| formula | space group | functional | result |
|---|---|---|---|
| Y3GaSi3 | Imm2 | r²SCAN | states at the Fermi level per eV per atom of its element (Y 4d) 0.57; states at the Fermi level per eV per atom of its element (Ga 4s) 0.021; states at the Fermi level per eV per atom of its element (Ga 4p) 0.19; states at the Fermi level per eV per atom of its element (Si 3p) 0.13 |
| ScZrCu$_{10}$ | Pmmm | r²SCAN | states at the Fermi level per eV per atom of its element (Sc 3d) 1.29; states at the Fermi level per eV per atom of its element (Zr 4d) 2.37; states at the Fermi level per eV per atom of its element (Cu 3d) 0.19 |
| Sr3Au3Ga | C2/m | r²SCAN | states at the Fermi level per eV per atom of its element (Sr 4d) 0.62; states at the Fermi level per eV per atom of its element (Au 5d) 0.067; states at the Fermi level per eV per atom of its element (Ga 4s) 0.058; states at the Fermi level per eV per atom of its element (Ga 4p) 1.04 |
| Ti4NbIr | C2/m | r²SCAN | states at the Fermi level per eV per atom of its element (Ti 3d) 1.10; states at the Fermi level per eV per atom of its element (Nb 4d) 0.74; states at the Fermi level per eV per atom of its element (Ir 5d) 0.19 |
| Y$_{2}$CuAu$_{3}$Al$_{4}$ | P$\bar{4}$m2 | r²SCAN | states at the Fermi level per eV per atom of its element (Y 4d) 0.81; states at the Fermi level per eV per atom of its element (Cu 3d) 0.11; states at the Fermi level per eV per atom of its element (Au 5d) 0.088; states at the Fermi level per eV per atom of its element (Al 3p) 0.38 |
| Zr$_{3}$Ti$_{2}$Rh$_{3}$ | Immm | r²SCAN | states at the Fermi level per eV per atom of its element (Zr 4d) 0.74; states at the Fermi level per eV per atom of its element (Ti 3d) 0.89; states at the Fermi level per eV per atom of its element (Rh 4d) 0.50 |
| Zr$_{2}$CuGa$_{2}$ | C2/m | r²SCAN | states at the Fermi level per eV per atom of its element (Zr 4d) 0.72; states at the Fermi level per eV per atom of its element (Cu 3d) 0.11; states at the Fermi level per eV per atom of its element (Ga 4s) 0.011; states at the Fermi level per eV per atom of its element (Ga 4p) 0.18 |
| VIrSi | P$\bar{6}$m2 | r²SCAN | states at the Fermi level per eV per atom of its element (V 3d) 1.24; states at the Fermi level per eV per atom of its element (Ir 5d) 0.34; states at the Fermi level per eV per atom of its element (Si 3p) 0.20 |
| Ti2BiSe | P21/c | r²SCAN | states at the Fermi level per eV per atom of its element (Ti 3d) 0.43; states at the Fermi level per eV per atom of its element (Bi 6s) 0.003; states at the Fermi level per eV per atom of its element (Bi 6p) 0.069; states at the Fermi level per eV per atom of its element (Se 4p) 0.026 |
| FeCoAl$_{2}$ | P4/mmm | r²SCAN | states at the Fermi level per eV per atom of its element (Fe 3d) 1.14; states at the Fermi level per eV per atom of its element (Co 3d) 0.28; states at the Fermi level per eV per atom of its element (Al 3p) 0.099 |
| Ti$_{6}$Nb$_{2}$Bi | P2$_{1}$/m | r²SCAN | states at the Fermi level per eV per atom of its element (Ti 3d) 0.90; states at the Fermi level per eV per atom of its element (Nb 4d) 0.69; states at the Fermi level per eV per atom of its element (Bi 6s) 0.018; states at the Fermi level per eV per atom of its element (Bi 6p) 0.14 |
| Y$_{4}$Ni$_{3}$Zn | Pmm2 | r²SCAN | states at the Fermi level per eV per atom of its element (Y 4d) 0.82; states at the Fermi level per eV per atom of its element (Ni 3d) 0.29; states at the Fermi level per eV per atom of its element (Zn 3d) 0.012 |
| Sc$_{6}$MgIr$_{5}$ | Immm | r²SCAN | states at the Fermi level per eV per atom of its element (Sc 3d) 0.30; states at the Fermi level per eV per atom of its element (Ir 5d) 0.15 |
| Cr$_{3}$MnIr$_{12}$ | P4/mmm | r²SCAN | states at the Fermi level per eV per atom of its element (Cr 3d) 0.60; states at the Fermi level per eV per atom of its element (Mn 3d) 0.43; states at the Fermi level per eV per atom of its element (Ir 5d) 0.65 |
| plutonium monobismuthide | Fm$\bar{3}$m | r2SCAN+rVV10 | states at the Fermi level per eV per atom of its element (Pu 6d) 0.088; states at the Fermi level per eV per atom of its element (Pu 5f) 0.88; states at the Fermi level per eV per atom of its element (Bi 6s) 0.001; states at the Fermi level per eV per atom of its element (Bi 6p) 0.028 |
| Sc$_{4}$HfAu$_{5}$ | P4/mmm | r²SCAN | states at the Fermi level per eV per atom of its element (Sc 3d) 0.78; states at the Fermi level per eV per atom of its element (Hf 5d) 1.20; states at the Fermi level per eV per atom of its element (Au 5d) 0.10 |
| Hf$_{3}$ZnN | C2/m | r²SCAN | states at the Fermi level per eV per atom of its element (Hf 5d) 0.42; states at the Fermi level per eV per atom of its element (Zn 3d) 0.012; states at the Fermi level per eV per atom of its element (N 2p) 0.068 |
| BaZn$_{11}$ | I4$_{1}$/amd | r²SCAN | states at the Fermi level per eV per atom of its element (Ba 5d) 0.49; states at the Fermi level per eV per atom of its element (Zn 3d) 0.004 |
| Ba$_{3}$Ir$_{4}$Zn$_{4}$ | I$\bar{4}$3m | r²SCAN | states at the Fermi level per eV per atom of its element (Ba 5d) 0.035; states at the Fermi level per eV per atom of its element (Ir 5d) 0.075; states at the Fermi level per eV per atom of its element (Zn 3d) 0.002 |
| Hg$_{3}$Bi$_{4}$Sb$_{2}$ | P$\bar{1}$ | r2SCAN+rVV10 | states at the Fermi level per eV per atom of its element (Hg 5d) 0.009; states at the Fermi level per eV per atom of its element (Bi 6s) 0.021; states at the Fermi level per eV per atom of its element (Bi 6p) 0.31; states at the Fermi level per eV per atom of its element (Sb 5s) 0.032; states at the Fermi level per eV per atom of its element (Sb 5p) 0.28 |
| VFe$_{4}$Pt | F$\bar{4}$3m | r²SCAN | states at the Fermi level per eV per atom of its element (V 3d) 0.85; states at the Fermi level per eV per atom of its element (Fe 3d) 0.44; states at the Fermi level per eV per atom of its element (Pt 5d) 0.30 |
| PtCuAu$_{3}$ | C2/c | r²SCAN | states at the Fermi level per eV per atom of its element (Pt 5d) 0.40; states at the Fermi level per eV per atom of its element (Cu 3d) 0.10; states at the Fermi level per eV per atom of its element (Au 5d) 0.11 |
| Mg$_{8}$Al | I4/mmm | r²SCAN | states at the Fermi level per eV per atom of its element (Al 3p) 0.40 |
| NbCuSi$_{2}$ | P4/nmm | r²SCAN | states at the Fermi level per eV per atom of its element (Nb 4d) 0.46; states at the Fermi level per eV per atom of its element (Cu 3d) 0.027; states at the Fermi level per eV per atom of its element (Si 3p) 0.041 |
| La$_{2}$Pt$_{4}$SnSi$_{3}$ | P$\bar{4}$m2 | r²SCAN | states at the Fermi level per eV per atom of its element (La 5d) 0.78; states at the Fermi level per eV per atom of its element (La 4f) 0.11; states at the Fermi level per eV per atom of its element (Pt 5d) 0.34; states at the Fermi level per eV per atom of its element (Sn 5s) 0.077; states at the Fermi level per eV per atom of its element (Sn 5p) 0.28; states at the Fermi level per eV per atom of its element (Si 3p) 0.43 |
| Sr$_{2}$Au$_{4}$ZnIn$_{3}$ | P$\bar{4}$m2 | r²SCAN | states at the Fermi level per eV per atom of its element (Sr 4d) 0.61; states at the Fermi level per eV per atom of its element (Au 5d) 0.086; states at the Fermi level per eV per atom of its element (Zn 3d) 0.006; states at the Fermi level per eV per atom of its element (In 5s) 0.062; states at the Fermi level per eV per atom of its element (In 5p) 0.71 |
| CoRh$_{2}$ | P$\bar{3}$m1 | r²SCAN | states at the Fermi level per eV per atom of its element (Co 3d) 1.04; states at the Fermi level per eV per atom of its element (Rh 4d) 1.14 |
| MgZn$_{4}$Ga | F$\bar{4}$3m | r²SCAN | states at the Fermi level per eV per atom of its element (Zn 3d) 0.008; states at the Fermi level per eV per atom of its element (Ga 4s) 0.11; states at the Fermi level per eV per atom of its element (Ga 4p) 0.30 |
| CaYPt$_{2}$P$_{2}$ | P$\bar{3}$m1 | r²SCAN | states at the Fermi level per eV per atom of its element (Ca 3d) 0.081; states at the Fermi level per eV per atom of its element (Y 4d) 0.17; states at the Fermi level per eV per atom of its element (Pt 5d) 0.15; states at the Fermi level per eV per atom of its element (P 3p) 0.18 |
| MnPd$_{9}$Bi$_{2}$ | P4/mmm | r²SCAN | states at the Fermi level per eV per atom of its element (Mn 3d) 0.078; states at the Fermi level per eV per atom of its element (Pd 4d) 0.19; states at the Fermi level per eV per atom of its element (Bi 6s) 0.017; states at the Fermi level per eV per atom of its element (Bi 6p) 0.21 |
| Ba$_{6}$NiAg$_{3}$ | P2$_{1}$/c | r²SCAN | states at the Fermi level per eV per atom of its element (Ba 5d) 0.75; states at the Fermi level per eV per atom of its element (Ni 3d) 0.16; states at the Fermi level per eV per atom of its element (Ag 4d) 0.017 |
| Y3Ni3Ga | Cmcm | r²SCAN | states at the Fermi level per eV per atom of its element (Y 4d) 0.65; states at the Fermi level per eV per atom of its element (Ni 3d) 0.54; states at the Fermi level per eV per atom of its element (Ga 4s) 0.017; states at the Fermi level per eV per atom of its element (Ga 4p) 0.82 |